DFT results

According to DFT-r2SCAN, H at the Σ5 (210)[001] symmetric tilt grain boundary in bcc Mo (interstitial site, solute coverage 1.13 atoms/nm²) has a minimum H-Mo internuclear distance of 1.99 angstrom, a Q<sub>Bader</sub> of solute H of -0.51 e and an increase in normal expansion over the pure, solute-free grain boundary of 0.01 angstrom.